Computed values

a mean-field microkinetic model on r2SCAN+rVV10//rev-vdW-DF2 (worse than guessing on published processes) run on Mo5Si3 grown by thermal ALD on Si-terminated Mo5Si3(110) from Mo((CH3)3CN)2(N(CH3)2)2 and Si2H6 in sequence, doses: 10 Pa for 2 s then 100 Pa for 10 s, with 5 s purges (remark: this model missed its lab check; growth from the precursor alone may be false; the model has no sink for the precursor's carbon, so any that stays limits growth; saturation is unsure, as dense layers rebuild the surface; no growth of Mo5Si3, with solid Si3N4 favoured; that may be false, as this functional puts deposition too far uphill; not yet steady) finished: net Mo growth per cycle (300 °C) = 0.0091 atoms/nm², net Si growth per cycle (300 °C) = 0.018 atoms/nm²